DFT results

* ZrCs2Ge3O9 [P6_3/m, #176]: DFT-r2SCAN shortest Ge–O bond length 1.72 angstrom, shortest Zr–O bond length 2.09 angstrom, shortest Cs–O bond length 3.14 angstrom
* Ru2AlAs [P4/mmm]: DFT-r2SCAN magnitude of e²qQ/h at the Al site 4.59 MHz, highest zero-field quadrupole resonance frequency of the Al nuclei 1.38 MHz, main component V_zz of the EFG tensor at As -1.26 ×10²¹ V/m², η_Q(As) 0.00, magnitude of e²qQ/h at the As site 9.48 MHz, highest zero-field quadrupole resonance frequency of the As nuclei 4.74 MHz
* Rh4SbAs3 [Pm]: DFT-r2SCAN shortest Rh–As bond length 2.40 angstrom, shortest Rh–Sb bond length 2.59 angstrom
* Y3PtSn3 [C2/m]: DFT-r2SCAN shortest Pt–Sn bond length 2.66 angstrom, first-neighbor distance r(Sn–Sn) 2.97 angstrom, shortest Y–Sn bond length 3.03 angstrom, shortest Y–Pt bond length 3.11 angstrom